Cd1 Se4 Y2 (space group Fd-3m, No. 227), at 1.5 GPa by DFT-LDA → hole eff. mass (directional harmonic avg.) 0.284 m_0
La1 O7 Sc1 Si2 (space group C2, No. 5), biaxially strained by -3% in the (001) plane by DFT (PBEsol) (remark: doubtful) → hole eff. mass (directional harmonic avg.) 1.665 m_0